Calculated properties

Crystal & Space group & System & Functional & Result \\
\hline
SnSi$_{2}$Ge$_{5}$ & P$\bar{4}$2m & - & GFN1-xTB (tight binding) & density of states within about 0.4 eV of the Fermi energy 0.073 states/eV per atom \\
Sc$_{3}$In$_{2}$N$_{5}$ & Immm & neutral scandium-on-indium antisite defect, 30-atom supercell, referenced to the pure elements & SevenNet-l3i5 (machine-learned potential) & energy of formation -4.46 eV \\